Calculated properties

1. non-crystalline In-Ga oxide of metal composition In:Ga = 2:1, In atom (bonded to 6 O; 3.38 Å from the defect) at an O vacancy holding one H (charge +1; as H on metal; the missing O was bonded to 2 In and 1 Ga; nearest metals Ga at 1.9 Å, In at 2.3 Å, In at 2.6 Å, In at 3.2 Å and In at 3.4 Å): LAK on r2SCAN geometries (remark: such values missed their lab check, which had only other elements; a learned potential made the glass) quadrupole coupling C_Q of ¹¹⁵In -197 MHz
2. alpha-cristobalite SiO₂ (101) surface carrying 4.9 × 10¹⁴ single silanols/cm², band of the bend of OH bonded to Si (mixed with the Si-O stretch of OH bonded to Si; motion of the slab's own bonds; 2 modes per cell) at the reacting site before the step Ru(chd)(CO)3 → Ru(chd)(CO)2* + CO (chd = 1,3-cyclohexadiene), 1.6 nm² surface cell: r2SCAN+rVV10 share of the named motion in the band 62 %
3. bare RuAl(110), ordered monolayer of the alcohol C8H18O (R-OH → RO* + ½ H2, R = octyl), 5.32 molecules per nm², 2 per cell: rev-vdW-DF2 (remark: not checked against measurements; r2SCAN+rVV10's magnetism here may be an artefact) reaction energy per molecule (from the uncoated surface and the gas, negative if favourable) -1.62 eV, reaction energy per area (from the uncoated surface and the gas, negative if favourable) -8.6 eV/nm², work function of the uncoated surface 4.95 eV
4. solid Cu(C10H12NO)2 (C10H12NO has SMILES CC(C)N=c1cccccc1[O-]), molecular crystal, space group P41212, 4 formula units per primitive cell: rev-vdW-DF2 mean Cu-O bond length 1.965 Å, mean Cu-N bond length 1.928 Å, shortest intermolecular N-H contact 2.61 Å, shortest intermolecular C-H contact 2.75 Å, shortest intermolecular C-C contact 3.41 Å, shortest intermolecular Cu-C contact 3.81 Å
5. non-crystalline In-Zn oxide of metal composition In:Zn = 2:1, In atom (with a share of the trapped electrons; neighbours O at 2.08, 2.22, 2.36 and 2.56 Å; nearest metal Zn at 3.11 Å; 2.16 Å from the defect) at interstitial H (charge -1; as a hydroxyl; nearest metals In at 2.2 Å, In at 2.5 Å, Zn at 2.5 Å, In at 2.9 Å and Zn at 3.2 Å): LAK ΔSCF on r2SCAN geometries (remark: not checked against measurements; a learned potential made the glass; it may ionize in a larger cell; metals trap two of the electrons, and in HSE06 such forms are almost never as stable as charge +1; without the cell's charged background, about 0.2 eV higher per unit of positive charge) core-level In 3d binding-energy shift (relative to its element's mean in the defect-free film) -0.71 eV
6. bare Co(0001), C atom (bonded to 2 H and 2 C) of intact adsorbed EtCOOH, coverage 1.19 per nm²: r2SCAN ΔSCF on r2SCAN+rVV10 geometries (remark: not checked against measurements; the hole is probably overscreened in this small cell; a charge-transfer final state, so the main line may lie higher) core-level C 1s binding-energy shift (relative to C bonded to 2 H and 2 C in gaseous EtCOOH, after adding the adsorbate-free surface's work function) -0.31 eV, final-state (screening) part of the C 1s shift (relative to C bonded to 2 H and 2 C in gaseous EtCOOH, after adding the adsorbate-free surface's work function) -1.93 eV
7. diamond-cubic germanium, nitrogen-indium pair (NGe–InGe), net magnetization 0 μB (q = 0), 1 μB (q = -1): hybrid DFT (HSE06) (remark: depends on the cell's size; from an extrapolated curve; such barriers missed their lab check, and real ones can be far lower) classical capture barrier from the configuration-coordinate curves (electron capture at charge 0) 0.09 eV, classical capture barrier from the configuration-coordinate curves (hole capture at charge -1) 2.10 eV
8. gaseous La(NMe2)3, name: tris(dimethylamido)lanthanum: binary-encounter-Bethe (BEB) theory on Hartree-Fock orbitals with an ωB97M-V threshold (remark: not checked against measurements) total electron-impact ionization cross section at 50 eV 27.7 Å², total electron-impact ionization cross section at 70 eV 29.4 Å², total electron-impact ionization cross section at 100 eV 28.6 Å², total electron-impact ionization cross section at 200 eV 22.6 Å², total electron-impact ionization cross section at 500 eV 13.2 Å², total electron-impact ionization cross section at 1000 eV 8.01 Å²
9. Ru replacing Sc at the coincidence heterointerface of Al₃Sc(111) and the Ta-terminated (0001) face of WC-prototype TaN, areal solute density 1/0.87 nm⁻², commensurate 1:4 surface cells, θ = 0°, ε(TaN) = -1.6%, -1.6%: RPBE (remark: not checked against measurements; an idealized interface, with no sites tried inside the TaN) segregation energy from a substitutional site in bulk Al3Sc (negative if bound) (most stable site) -0.85 eV
10. Al diffusion along the Σ19 (331)[1-10] symmetric tilt grain boundary in fcc Cu: DFT (PBEsol) (remark: the same calculation in r2SCAN missed its lab check) activation energy including any defect formation (along [1-10]) 1.32 eV, activation energy including any defect formation (along [11-6]) 1.35 eV, activation energy in the easiest direction minus the bulk's -0.66 eV, activation energy in the easiest direction minus the bulk's, plus the segregation energy -0.80 eV
11. w-aluminum nitride, hydrogen-magnesium pair (Hᵢ–Mg_Al), spin-1/2 center with charge -1, near-Cs symmetry: hybrid DFT (HSE06) (remark: this charge is never the stable one) net spin on all the Al atoms 0.08 electrons, net spin on all the H atoms 0.53 electrons, net spin on all the Mg atoms 0.00 electrons, net spin on all the N atoms 0.40 electrons
12. hafnium orthosilicate (HfSiO₄) [No. 141], silicon-aluminum pair (SiHf–AlSi), charge -2, spin 1/2, about C1 symmetry, nucleus: Si with 3 O at 1.67 to 1.77 Å, part of the defect and with the most spin: hybrid DFT (HSE06) net spin on the atom (in its Voronoi cell) 0.624 electrons, net s spin on the atom (in its PAW sphere) 0.252 electrons, net p spin on the atom (in its PAW sphere) 0.159 electrons, net d spin on the atom (in its PAW sphere) 0.004 electrons